First-principles data

Task: estimate the r2SCAN+D3(BJ)-ATM result for a neutral Mo-on-As antisite in Mo2AsP (P-6m2) (36-atom cell, from the pure elements).
Answer: defect formation energy 3.97 eV

Task: estimate the DFT (r2SCAN) result for the (100) facet of ScPd2Cu (I4/mmm) (4.0 Å film).
Answer: mean distance to the nearest neighbour 2.641 Å, distance between the film's outermost nuclei 2.152 Å and shortest distance between two atoms 2.637 Å

Task: estimate the hybrid DFT (HSE06) result for a substitutional C impurity at the O site in rutile RuO2 (1 in 16).
Answer: substitution energy 4.19 eV

Q: What does DFT (LDA) give for the (010) facet of BiGaO3 (Pmc2_1) (11.8 Å film) (remark: doubtful: it includes the strain energy of another functional's geometry)?
A: The surface energy is 1.20 J/m2.